First-principles data

Crystal  Symmetry  Case  Theory  Result
HfTiSiGe  P21/m  +1.6% biaxial strain in the (001) plane  CHGNet 0.3.0 (machine-learned potential)  volume 16.9 Å³ per atom
orthorhombic Y₂AuCu  #26  keeping the La₂AuCu lattice  TM  calculated band gap 0.00 eV